AuNiPd2 in P4/mmm, zinc-on-gold substitution (Zn_Au), 1/8 substitution by GGA-PBEsol (remark: doubtful: the average over energy may be far from the value at the Fermi level itself, and can even change the other way) => spin polarization around the Fermi energy -47.79 %
(100) Cu2GdGe2 surface in I4/mmm, film thickness 4.0 Å by GGA-PBEsol => spin polarization around the Fermi energy -19.28 %, highest spin moment of any atom 6.941 μB
La4MoS2SeTe8 in Cm by HSE06+D3(BJ) => spin polarization around the Fermi energy -19.32 %, highest spin moment of any atom 1.062 μB
B2 RuV, cobalt-on-vanadium substitution (Co_V), 1/16 substitution by r²SCAN => spin polarization around the Fermi energy 43.49 %, total spin moment ms of the cell 14.78 μB, highest spin moment of any atom 2.183 μB
Au3V in Pm-3m by HSE06 => spin polarization around the Fermi energy 6.47 %, highest spin moment of any atom 2.726 μB
MnNb3Se6 in P6_322, titanium-on-niobium substitution (Ti_Nb) (site 2 of 2), 1/12 substitution by GGA-PBEsol (remark: doubtful: the average over energy may be far from the value at the Fermi level itself, and can even change the other way) => spin polarization around the Fermi energy 45.06 %
La3Zn2 in I4/mmm, Gd substituting for La (13-fold site), 1 in 15 by r²SCAN => spin polarization around the Fermi energy 2.79 %, total spin moment ms of the cell 7.253 μB, highest spin moment of any atom 7.582 μB
(110) CoFeNi4 surface in Pmm2, film thickness 4.0 Å by HISS (remark: doubtful) => spin polarization around the Fermi energy 11.03 %
FePtPdNi in I-4m2, (100) surface, 5.7 Å film by HSE06 (remark: doubtful) => spin polarization around the Fermi energy -23.26 %
(11-20) CoCu surface in R-3m, film thickness 5.0 Å by r²SCAN (remark: doubtful) => spin polarization around the Fermi energy -38.95 %
(110) CoMn3 surface in Fm-3m, film thickness 6.0 Å by r2SCAN+rVV10 (remark: doubtful) => spin polarization around the Fermi energy -28.07 %
Fe11Si5 in Pm-3m, antimony-on-silicon substitution (Sb_Si) (site 2 of 3), 1/10 substitution by OFR2 (remark: doubtful: the average over energy may be far from the value at the Fermi level itself, and can even change the other way) => spin polarization around the Fermi energy 33.22 %